Calculated properties

1. SiO2 on Si(001), model 3, Si dangling bond (backed by three Si, a centre of the Pb family) with B in place of the Si near the interface, 0.9 Å into the Si from interface 1: HSE06 hybrid DFT (remark: one site in one model; not checked against measurements) passivation reaction energy (negative if exothermic) exchanging atoms with α-rhombohedral B and Si (Fermi level at mid-gap of Si) 0.04 eV